Simulation summary

(010) BaPbHgO2Br2 surface in Cm, t_film = 4.1 Å by PBEsol → ionization potential 6.06 eV
La2Pd6P, (0001) film, ≈11-Å-thick layer with the outermost Pd substituted by Pt, indices in the ordered crystal's lattice basis by PBEsol → mean distance to the nearest neighbour 2.490 Å, height between the outermost atoms 8.799 Å, distance from a replaced site to the nearest atom of the rest of the film 2.357 Å
MgCd2HgTe4 in Amm2, neutral Te vacancy (next to 2 Cd and 2 Mg), pure-element reservoirs, 32-atom supercell by HSE06 (remark: doubtful: it includes the strain energy of another functional's geometry) → defect formation energy 3.22 eV
CaCuO2 in P4/mmm, Sc substitutional on Ca, 1 in every 8 substituted by SOGGA → substitution energy -1.50 eV
W3Mo2S7Se3 in Cm by r²SCAN → hole mass (harmonic mean over directions) 0.722 m_e
(11-20) Ba2PtPdGa6 surface in R-3m, t_film = 13.1 Å by r2SCAN+SOC → theoretical band gap 0.00 eV
(001) Sc2SiSe surface in Cmcm, t_film = 7.4 Å by LDA (remark: doubtful: the average over energy may be far from the value at the Fermi level itself, and can even change the other way) → density of states within about 0.2 eV of the Fermi level 0.713 states/eV per atom
BaAu11Zn in C2/m by BEEF-vdW (remark: doubtful: it includes the strain energy of another functional's geometry) → energy of formation -0.22 eV per atom
ordered GaSe0.5S0.5 in P-3m1, sheet, number of layers: 3 by r2SCAN+D3(BJ) (remark: doubtful) → electron affinity 3.63 eV
Ti2MoAl5 in P4/mmm, Zr substitutional on Ti (site 2 of 2), 1 in every 8 substituted by PBEsol → density of states within about 0.4 eV of the Fermi level 0.715 states/eV per atom
NbW3Mo in Fmm2, (010) surface, 6.7 Å film by r²SCAN → density of states within about 0.2 eV of the Fermi level 0.929 states/eV per atom
Pd2Te3 in R-3m by LDA → density of states within about 0.4 eV of the Fermi level 0.564 states/eV per atom
GaAl4N5 in I-4, (100) surface, 13.9 Å film by PET-OMat-S+D3(BJ) (machine-learned potential) → surface energy 4.35 J/m²
Rh2AuIn in P4/mmm, neutral Au vacancy, 32-atom cell by mBEEF → density of states within about 0.4 eV of the Fermi level 0.856 states/eV per atom
Sr3Sn2O7 in Cmcm, Ge substitutional on O (site 1 of 4), 1 in every 14 substituted by HISS (remark: doubtful) → theoretical widest gap near the Fermi level 1.119 eV
Fe2Al3Si in Fd-3m, Ga substitutional on Al, 1 in every 12 substituted by optB86b-vdW (remark: doubtful: it includes the strain energy of another functional's geometry) → substitution energy 0.43 eV